Task: estimate the PBEsol result for random substitution of tantalum by silver in Ta (Im-3m, no. 229) (3.0 defects per 100 lattice sites).
Answer: density of states at the Fermi level 1.1 states/(eV atom)

Task: estimate the r2SCAN on r2SCAN+rVV10 geometries result for a surface Zr atom (bonded to 6 O, and to Cl of the adsorbate; 1.3 Å below the adsorbate-free surface's top heavy atom) beside intact adsorbed AlMe2Cl on bare monoclinic ZrO2(-111) (coverage 0.75 per nm²).
Answer: Bader charge of Zr (ground state) 2.63 e and Bader charge of Zr (with the core hole, counting its charge) 2.66 e

Task: estimate the r2SCAN on HSE06 geometries result for Zr on Hf's site next to interstitial N in monoclinic HfO2 (P21/c) (charge +2, spin 1/2, about C1 symmetry, nucleus: O with 1 N at 1.36 Å and 3 Hf at 2.24 to 2.43 Å, 1.36 Å from the atom with the most spin) (remark: in a test radical the isotropic part was over 25% off the all-electron value).
Answer: isotropic ¹⁷O hyperfine coupling a -22.2 MHz and axial ¹⁷O hyperfine coupling b (A∥ = a + 2b) -21.8 MHz

Task: estimate the HISS result for the Si-Bi pair (Si<sub>i</sub>–Bi<sub>Si</sub>) in Si-I (net spin moment: 1 μB for charge +2, 0 μB for charge +1, metastable defect configuration for charge +2) (remark: one charge is never the lowest (negative U); the pair isn't bound at some charges; this method missed its lab check).
Answer: transition level above valence band (+2/+1) 0.28 eV and transition level below conduction band (+2/+1) 1.14 eV

Q: What does r2SCAN+rVV10 give for a 6-layer stack of BN in Ab Bc Ab Bc Ca Ab stacking (stacking notation starts at the bottom, capitals mark anions) (remark: not checked against measurements)?
A: The share of the valence band maximum on layer 6 from the bottom is 0.00 %, the conduction band minimum relative to the vacuum above (at M) is -1.060 eV, the share of the conduction band minimum on layer 1 from the bottom is 0.00 %, the share of the conduction band minimum on layer 2 from the bottom is 1 %, the share of the conduction band minimum on layer 3 from the bottom is 7 % and the share of the conduction band minimum on layer 4 from the bottom is 23 %.

Q: What does ωB97M-V//r2SCAN+rVV10 give for the reaction O-H* + AlCl3 → O-AlCl2* + HCl (first ligand exchange) on a-Ta<sub>2</sub>O<sub>5</sub> with 4.7 OH/nm² (1.27 nm² simulation cell) (remark: r2SCAN+rVV10 missed its lab check on barriers; a higher saddle may lie on the way; one patch of a glass that a learned potential made)?
A: The transition-state energy (relative to the separated reactants) is -1.73 eV and the reverse barrier (from an intermediate) is 0.46 eV.

Task: estimate the PBEsol ΔSCF on r2SCAN+rVV10 geometries result for a Si atom (in C4H10O2Si; bonded to 2 O, and to 2 O of the surface) of the adsorbed product of the step O-H* + O-Si(OEt)3* → (O)2Si(OEt)2* + EtOH (earlier: Si(OEt)4 binds at O-H and loses OEt as EtOH) on hydroxylated α-Al<sub>2</sub>O<sub>3</sub>(0001) (15.3 bridging OH/nm²) (adsorbed at a surface density of 0.73 × 10¹⁴ per cm²) (remark: its lab check passed, but had no case like this; the product may have lower forms).
Answer: core-level Si 2p3/2 binding energy (from the vacuum level of the adsorbate-free surface, calibrated to one measured line) 106.24 eV

Q: What does transition-state theory on r2SCAN+rVV10 give for one In adatom at the A step of Cu(111), the step with a square microfacet (remark: this method missed its lab check on barriers; only a scale, as the barrier is under 3 kT)?
A: The rate per path of hopping along the step's foot (400 °C) is 1.2e+11 s⁻¹.